scheelite-type PrAsO₄, (001) surface plane, 5.7 Å thick film by PBEsol+SOC → largest on-site spin moment 1.854 μB, largest magnitude of the atomic orbital moment μ_L 1.380 μB
AgCrTiS₄ [I2₁2₁2₁] by revTPSS → largest on-site spin moment 2.900 μB
In₂CrAlO₆ [R3] by r2SCAN+rVV10 → largest on-site spin moment 2.557 μB
Ba₂VO₄ [I4/mmm] by HSE → largest on-site spin moment 0.851 μB
NdB3O6 [C2/c] by HSE12 → largest on-site spin moment 2.904 μB
Ru₇Rh₅ [P3m1], Fe_{Rh} defect (site 4 of 5), x_Fe = 20% by HISS → largest on-site spin moment 3.587 μB
CoRhF₆ [R3̄], (112̄0) surface plane, 9.9 Å thick film by HISS → largest on-site spin moment 3.361 μB
pyrochlore Eu₂Sn₂O₇ by HSE → largest on-site spin moment 5.969 μB